Computed values

BaLa2S4 in Pnma, (100) surface, ending in Ba over S by r2SCAN+rVV10 -> directionally averaged tensile surface stress 0.5 N/m
orthorhombic Ga2Se4Sr in Cccm, (001) slab, outermost layer half a layer of Sr, subsurface Se by r2SCAN+rVV10 -> directionally averaged tensile surface stress -0.2 N/m
orthorhombic AgSr in Pnma, (001) slab, outermost layer half a layer of AgSr, subsurface AgSr by r2SCAN -> directionally averaged tensile surface stress 0.3 N/m
C15 Fe2Gd, (100) slab, outermost layer half a layer of Gd, subsurface 2 Fe by r2SCAN -> directionally averaged tensile surface stress 1.0 N/m
Rb2AgAsS4 in P-1, (010) surface, ending in Rb over S by r2SCAN+rVV10 -> directionally averaged tensile surface stress 0.1 N/m
C15 Mo2Zr in Fd-3m, (100) slab, outermost layer half a layer of Mo, subsurface Zr by r2SCAN -> directionally averaged tensile surface stress 3.2 N/m
tetragonal BiO2Sm2 in I4/mmm, (101) slab, outermost layer half a layer of Bi, subsurface O by r2SCAN -> directionally averaged tensile surface stress 0.6 N/m
orthorhombic LiSbSr in Pnma, (101) slab, outermost layer Li, subsurface Sb by r2SCAN+rVV10 -> directionally averaged tensile surface stress 0.0 N/m